H4SnNCl3 [R3]
functional: DFT (PBEsol)
E_f: -0.81 eV/atom

V-Cu compound VCu [P4/mmm]
functional: RPA@r²SCAN
E_f: 0.17 eV/atom

ordered Si0.5Ge0.5 [P-4m2], (100) plane strained biaxially by +0.5%
functional: HSE06 hybrid DFT
strong-absorption edge at α = 10 × 10⁴ cm⁻¹: 2.735 eV
reflectance at 589 nm: 34.34 %
589 nm refractive index: 3.831
extinction coefficient at 589 nm: 0.028
193 nm refractive index: 1.114
extinction coefficient at 193 nm: 2.966

C7H5NS5 [P-1]
functional: rVV10
remark: doubtful: the cells may differ in a second way, such as a distortion that only some of them made, so their differences needn't come from the stated change
calculated Eg: 0.96 eV